| Formula | Space group | Method | Result |
|---|---|---|---|
| ordered HfS0.5SeTe0.5 | P3m1 | PBE+D3(BJ) | C44 14.41 GPa; Poisson's ratio (Hill) 0.211 |
| In3PAs2 | I-4m2 | PET-OMat-S (machine-learned potential) | C44 36.69 GPa; Poisson's ratio (Hill) 0.270; Vickers hardness (empirical model) 4.212 GPa; longitudinal sound speed in the polycrystalline material 4.171 km s⁻¹; vt (polycrystal) 2.341 km s⁻¹; Debye temperature derived from elastic moduli 253.7 K |